Q: What does r2SCAN+rVV10 give for a short-circuited SrIrO3(001)/wurtzite AlN(0001)/SrIrO3(001) capacitor with SrO-terminated electrodes (8-cation-plane slab, perovskite SrIrO3 (cubic phase) strained in plane to fit the ferroelectric, abrupt interfaces, no domain walls) (remark: not checked against measurements; an electrode reconstructed)?
A: The out-of-plane strain in the film's middle (relative to the bulk at the same in-plane lattice) is -0.8 %.

Q: What does r2SCAN+rVV10 give for a short-circuited LaNiO3/BaTiO3/LaNiO3 (001) capacitor with a tetragonal P4mm film and LaO-terminated electrodes (TiO2-terminated film of 17 cation planes, cubic perovskite LaNiO3 electrodes coherently strained to the film, sharp interfaces, monodomain) (remark: not checked against measurements)?
A: The out-of-plane strain in the film's middle (relative to the bulk at the same in-plane lattice) is -1.2 % and the mean out-of-plane polar cation-anion offset in the bulk is 0.14 Å.

Q: What does r2SCAN+rVV10 give for a shorted capacitor of tetragonal (P4mm) PbZr0.5Ti0.5O3 (001) between NbO2-ended SrNbO3(001) electrodes (17 cation planes thick, ending in PbO, ordered alloy, cubic perovskite SrNbO3 strained to fit the film, abrupt single-domain model) (remark: not checked against measurements)?
A: The out-of-plane strain in the film's middle (relative to the bulk at the same in-plane lattice) is -0.4 % and the mean out-of-plane polar cation-anion offset in the bulk is 0.42 Å.

Task: estimate the r2SCAN+rVV10 result for a shorted capacitor of tetragonal (P4mm) PbTiO3 (001) between SrO-ended SrRuO3(001) electrodes (17 cation planes thick, ending in TiO2, cubic perovskite SrRuO3 strained to fit the film, abrupt single-domain model, with Hf in place of all the outermost cations at its top interface, polarized toward the top interface) (remark: not checked against measurements).
Answer: out-of-plane strain in the film's middle (relative to the bulk at the same in-plane lattice) -3.2 % and mean out-of-plane polar cation-anion offset in the bulk 0.41 Å

Q: What does r2SCAN+rVV10 give for a short-circuited SrRuO3/BaTiO3/SrRuO3 (001) capacitor with a tetragonal P4mm film and RuO2-terminated electrodes (monodomain ferroelectric of 17 cation planes with BaO terminations, biaxially strained by -3%, cubic-perovskite-type SrRuO3 epitaxially strained to it, atomically sharp interfaces) (remark: not checked against measurements)?
A: The out-of-plane strain in the film's middle (relative to the bulk at the same in-plane lattice) is -1.3 % and the mean out-of-plane polar cation-anion offset in the bulk is 0.24 Å.

Q: What does r2SCAN+rVV10 give for a shorted thin-film capacitor of wurtzite-structured GaN(0001) with Si-terminated CoSi2(111) as top and bottom electrodes (ferroelectric thickness 8 cation layers, mismatch strain applied to fluorite-phase CoSi2, abrupt junctions, one domain) (remark: not checked against measurements; an electrode reconstructed)?
A: The out-of-plane strain in the film's middle (relative to the bulk at the same in-plane lattice) is 0.0 %.

Task: estimate the r2SCAN+rVV10 result for a shorted capacitor of wurtzite GaN (0001) between Nb-ended NbN(111) electrodes (8 cation planes thick, rock-salt NbN strained to fit the film, single domain) (remark: not checked against measurements; an interface reacted).
Answer: out-of-plane strain in the film's middle (relative to the bulk at the same in-plane lattice) -0.2 %

Q: What does r2SCAN+rVV10 give for a short-circuited capacitor of tetragonal P4mm BaTiO3(001) with VN(001) electrodes (17 cation planes thick, ending in BaO, rock-salt VN strained to fit the film, abrupt single-domain model) (remark: not checked against measurements)?
A: The out-of-plane strain in the film's middle (relative to the bulk at the same in-plane lattice) is 0.4 % and the mean out-of-plane polar cation-anion offset in the bulk is 0.14 Å.

Task: estimate the r2SCAN+rVV10 result for a shorted capacitor of tetragonal (P4mm) BaTiO3 (001) between Pt(001) electrodes (17 cation planes thick, ending in TiO2, at -3% biaxial strain, fcc Pt strained to fit the film, abrupt single-domain model) (remark: not checked against measurements).
Answer: out-of-plane strain in the film's middle (relative to the bulk at the same in-plane lattice) -0.5 % and mean out-of-plane polar cation-anion offset in the bulk 0.24 Å

Q: What does r2SCAN+rVV10 give for a shorted capacitor of tetragonal (P4mm) KNbO3 (001) between SrO-ended SrMoO3(001) electrodes (17 cation planes thick, ending in NbO2, cubic perovskite SrMoO3 strained to fit the film, abrupt single-domain model) (remark: not checked against measurements)?
A: The out-of-plane strain in the film's middle (relative to the bulk at the same in-plane lattice) is -1.0 % and the mean out-of-plane polar cation-anion offset in the bulk is 0.14 Å.

Task: estimate the r2SCAN+rVV10 result for a shorted capacitor of tetragonal (P4mm) PbZr0.5Ti0.5O3 (001) between VO2-ended SrVO3(001) electrodes (17 cation planes thick, ending in PbO, ordered alloy, cubic perovskite SrVO3 strained to fit the film, abrupt single-domain model) (remark: not checked against measurements).
Answer: out-of-plane strain in the film's middle (relative to the bulk at the same in-plane lattice) -0.8 % and mean out-of-plane polar cation-anion offset in the bulk 0.42 Å

Q: What does r2SCAN+rVV10 give for a shorted capacitor of wurtzite AlN (0001) between LaO-ended LaNiO3(001) electrodes (8 cation planes thick, cubic perovskite LaNiO3 strained to fit the film, abrupt single-domain model) (remark: not checked against measurements; an electrode reconstructed)?
A: The out-of-plane strain in the film's middle (relative to the bulk at the same in-plane lattice) is -1.4 %.